Simulation summary

At the DFT (r2SCAN) level, B at a vacancy trap on the N sublattice of AlTi2N (space group P63/mmc) (B adjacent to 6 Ti) (remark: not checked against measurements) shows a binding energy of interstitial B to the vacancy (positive if they attract, without zero-point energy) of 2.83 eV and a binding energy of interstitial B to the vacancy (positive if they attract, with zero-point energy) of 2.79 eV.